DFT results

CsRbNa$_{2}$Cd$_{2}$O$_{4}$ (space group C2, no. 5) was studied in HSE06 (remark: doubtful: it includes the strain energy of another functional's geometry), where its energy of mixing from RbNaCdO2 and CsNaCdO2 in the C2/c structure equals 3.103 meV/atom.